Within hybrid DFT (HSE06), the phosphorus-sulfur pair (P(Si)–S(O)) in α-quartz silica (ground-state structure at each charge state q) (remark: not checked against measurements) is found to have a change in formation energy at a hydrostatic volume change of -1.5% (charge -1, Fermi level at the valence band top) of 106 meV, a change in formation energy at a hydrostatic volume change of +1.5% (charge -1, Fermi level at the valence band top) of -101 meV, a change in formation energy at -2% biaxial strain in the (001) plane (charge -1, Fermi level at the valence band top) of 208 meV, a change in formation energy at -1% strain under uniaxial stress along [100] in the most favourable orientation (charge -1, Fermi level at the valence band top) of 36 meV and a change in formation energy at +1% strain under uniaxial stress along [100] in the most favourable orientation (charge -1, Fermi level at the valence band top) of -88 meV.

The calcium-fluorine pair (Ca(Ga)–F(O)) in β-gallium oxide (ground-state structure at each charge state q) was studied in hybrid DFT (HSE06) (remark: not checked against measurements), where its change in formation energy at a hydrostatic volume change of -1.5% (charge 0) equals 220 meV, its change in formation energy at a hydrostatic volume change of +1.5% (charge 0) equals -220 meV, its change in formation energy at -2% biaxial strain in the (001) plane (charge 0) equals 448 meV, its change in formation energy at +2% biaxial strain in the (001) plane (charge 0) equals -466 meV, its change in formation energy at -1% strain under uniaxial stress along [100] (charge 0) equals 52 meV and its change in formation energy at +1% strain under uniaxial stress along [100] (charge 0) equals -52 meV.

Within hybrid DFT (HSE06), vanadium (V, which isn't a vacancy) on Al's site in wurtzite AlN (space group P63mc) (in its lowest form at each charge) (remark: not checked against measurements) is found to have a change in formation energy at a hydrostatic volume change of -1.5% (charge +2, Fermi level at the valence band top) of 22 meV, a change in formation energy at a hydrostatic volume change of +1.5% (charge +2, Fermi level at the valence band top) of -21 meV, a change in formation energy at -2% biaxial strain in the (001) plane (charge +2, Fermi level at the valence band top) of -275 meV, a change in formation energy at +2% biaxial strain in the (001) plane (charge +2, Fermi level at the valence band top) of 264 meV, a change in formation energy at -1% strain under uniaxial stress along [100] (charge +2, Fermi level at the valence band top) of -58 meV and a change in formation energy at +1% strain under uniaxial stress along [100] (charge +2, Fermi level at the valence band top) of 52 meV.

The iron-oxygen pair (Fe(Ga)–O(N)) in hexagonal gallium nitride (ground-state structure at each charge state q) was studied in hybrid DFT (HSE06) (remark: not checked against measurements), where its change in formation energy at a hydrostatic volume change of -1.5% (charge +1, Fermi level at the valence band top) equals 27 meV, its change in formation energy at a hydrostatic volume change of +1.5% (charge +1, Fermi level at the valence band top) equals -27 meV, its change in formation energy at -2% biaxial strain in the (001) plane (charge +1, Fermi level at the valence band top) equals 135 meV, its change in formation energy at +2% biaxial strain in the (001) plane (charge +1, Fermi level at the valence band top) equals -16 meV, its change in formation energy at -1% strain under uniaxial stress along [100] in the most favourable orientation (charge +1, Fermi level at the valence band top) equals 53 meV and its change in formation energy at +1% strain under uniaxial stress along [100] in the most favourable orientation (charge +1, Fermi level at the valence band top) equals 7 meV.

The gallium-silicon pair (Ga(Al)–Si(Al)) in sapphire (alumina) (ground-state structure at each charge state q) was studied in hybrid DFT (HSE06) (remark: not checked against measurements), where its change in formation energy at a hydrostatic volume change of -1.5% (charge -1, Fermi level at the valence band top) equals 274 meV, its change in formation energy at a hydrostatic volume change of +1.5% (charge -1, Fermi level at the valence band top) equals -274 meV, its change in formation energy at -2% biaxial strain in the (001) plane (charge -1, Fermi level at the valence band top) equals 663 meV, its change in formation energy at +2% biaxial strain in the (001) plane (charge -1, Fermi level at the valence band top) equals -870 meV, its change in formation energy at -1% strain under uniaxial stress along [100] in the most favourable orientation (charge -1, Fermi level at the valence band top) equals 109 meV and its change in formation energy at +1% strain under uniaxial stress along [100] in the most favourable orientation (charge -1, Fermi level at the valence band top) equals -160 meV.

Within hybrid DFT (HSE06), the germanium-yttrium pair (Ge(Zr)–Y(Zr)) in monoclinic zirconia (ground-state structure at each charge state q) (remark: the pair may not be bound; not checked against measurements) is found to have a change in formation energy at a hydrostatic volume change of -1.5% (charge -3, Fermi level at the valence band top) of 322 meV, a change in formation energy at a hydrostatic volume change of +1.5% (charge -3, Fermi level at the valence band top) of -279 meV, a change in formation energy at -2% biaxial strain in the (001) plane (charge -3, Fermi level at the valence band top) of 740 meV, a change in formation energy at +2% biaxial strain in the (001) plane (charge -3, Fermi level at the valence band top) of -670 meV, a change in formation energy at -1% strain under uniaxial stress along [100] (charge -3, Fermi level at the valence band top) of 196 meV and a change in formation energy at +1% strain under uniaxial stress along [100] (charge -3, Fermi level at the valence band top) of -200 meV.

Within hybrid DFT (HSE06), B on Si's site next to interstitial C in 4H-SiC (space group P63mc) (in its lowest form at each charge) (remark: not checked against measurements) is found to have a change in formation energy at a hydrostatic volume change of -1.5% (charge -1, Fermi level at the valence band top) of 42 meV, a change in formation energy at a hydrostatic volume change of +1.5% (charge -1, Fermi level at the valence band top) of -43 meV, a change in formation energy at -2% biaxial strain in the (001) plane (charge -1, Fermi level at the valence band top) of -107 meV, a change in formation energy at +2% biaxial strain in the (001) plane (charge -1, Fermi level at the valence band top) of -150 meV, a change in formation energy at -1% strain under uniaxial stress along [100] in the most favourable orientation (charge -1, Fermi level at the valence band top) of -200 meV and a change in formation energy at +1% strain under uniaxial stress along [100] in the most favourable orientation (charge -1, Fermi level at the valence band top) of -113 meV.

A substitutional iron dopant (Fe(C)) in diamond (carbon) (ground-state structure at each charge state q) was studied in hybrid DFT (HSE06), where its change in formation energy at a hydrostatic volume change of -1.5% (charge 0) equals 346 meV, its change in formation energy at a hydrostatic volume change of +1.5% (charge 0) equals -337 meV, its change in formation energy at -2% biaxial strain in the (001) plane in the most favourable orientation (charge 0) equals 806 meV, its change in formation energy at +2% biaxial strain in the (001) plane in the most favourable orientation (charge 0) equals -793 meV, its change in formation energy at -1% strain under uniaxial stress along [110] in the most favourable orientation (charge 0) equals 198 meV and its change in formation energy at +1% strain under uniaxial stress along [110] in the most favourable orientation (charge 0) equals -199 meV.